Gd₇Ni₂Te₂ [Imm2] was studied in r²SCAN+rVV10, where its shear modulus equals 28 GPa and its E-modulus equals 74 GPa.